compound & symmetry & theory & result \\
\hline
Zn₂TlKCl₈ & #12 & r2SCAN+rVV10 & ⟨q_Bader⟩(K) 0.89 e; ⟨q_Bader⟩(Tl) 1.40 e; ⟨q_Bader⟩(Zn) 1.18 e; ⟨q_Bader⟩(Cl) -0.58 e \\
SnAu₆Ba₂Sb & #12 & DFT-r2SCAN & ⟨q_Bader⟩(Ba) 1.41 e; ⟨q_Bader⟩(Au) -0.57 e; ⟨q_Bader⟩(Sn) 0.48 e; ⟨q_Bader⟩(Sb) 0.11 e \\
In₂BiCaO₆ & #146 & DFT-r2SCAN & ⟨q_Bader⟩(Ca) 1.61 e; ⟨q_Bader⟩(Bi) 2.14 e; ⟨q_Bader⟩(In) 1.94 e; ⟨q_Bader⟩(O) -1.27 e \\
CrFrP₂S₇ & #5 & r2SCAN+rVV10 & ⟨q_Bader⟩(Fr) 0.86 e; ⟨q_Bader⟩(Cr) 1.42 e; ⟨q_Bader⟩(P) 1.60 e; ⟨q_Bader⟩(S) -0.78 e \\
GaNbTi₂ & #63 & DFT-r2SCAN & ⟨q_Bader⟩(Ti) 0.92 e; ⟨q_Bader⟩(Nb) -0.44 e; ⟨q_Bader⟩(Ga) -1.41 e \\
NaAsF4 & P21/c & r2SCAN+rVV10 & ⟨q_Bader⟩(Na) 0.91 e; ⟨q_Bader⟩(As) 2.08 e; ⟨q_Bader⟩(F) -0.75 e \\
VPaO₄F & #12 & DFT-r2SCAN & ⟨q_Bader⟩(Pa) 3.11 e; ⟨q_Bader⟩(V) 2.14 e; ⟨q_Bader⟩(O) -1.13 e; ⟨q_Bader⟩(F) -0.74 e \\
PdNiLa₂Si₄ & #38 & DFT-r2SCAN & ⟨q_Bader⟩(La) 1.50 e; ⟨q_Bader⟩(Ni) -0.70 e; ⟨q_Bader⟩(Pd) -1.19 e; ⟨q_Bader⟩(Si) -0.28 e \\
CuFrF₃ & #140 & DFT-r2SCAN & ⟨q_Bader⟩(Fr) 0.94 e; ⟨q_Bader⟩(Cu) 1.35 e; ⟨q_Bader⟩(F) -0.76 e \\
Cu₃MgCa₂ & #166 & DFT-r2SCAN & ⟨q_Bader⟩(Ca) 1.27 e; ⟨q_Bader⟩(Mg) 1.18 e; ⟨q_Bader⟩(Cu) -1.24 e \\
CuPdZr₂ & #38 & DFT-r2SCAN & ⟨q_Bader⟩(Zr) 1.46 e; ⟨q_Bader⟩(Pd) -1.68 e; ⟨q_Bader⟩(Cu) -1.24 e \\
AlTi₁₀Sb₅ & #97 & DFT-r2SCAN & ⟨q_Bader⟩(Ti) 0.94 e; ⟨q_Bader⟩(Al) -0.52 e; ⟨q_Bader⟩(Sb) -1.78 e \\
CsMnInBr4 & P21/m & r2SCAN+U+rVV10 & ⟨q_Bader⟩(Cs) 0.86 e; ⟨q_Bader⟩(Mn) 1.28 e; ⟨q_Bader⟩(In) 0.72 e; ⟨q_Bader⟩(Br) -0.72 e \\
Ga₃Pd₁₂W & #123 & DFT-r2SCAN & ⟨q_Bader⟩(W) 1.19 e; ⟨q_Bader⟩(Pd) -0.26 e; ⟨q_Bader⟩(Ga) 0.66 e \\
Ba4RhAuCl2 & P2/m & r2SCAN+rVV10 & ⟨q_Bader⟩(Ba) 1.23 e; ⟨q_Bader⟩(Rh) -1.74 e; ⟨q_Bader⟩(Au) -1.38 e; ⟨q_Bader⟩(Cl) -0.90 e \\
Rb4PuO4 & C2/m & r2SCAN+rVV10 & ⟨q_Bader⟩(Rb) 0.68 e; ⟨q_Bader⟩(Pu) 2.46 e; ⟨q_Bader⟩(O) -1.24 e \\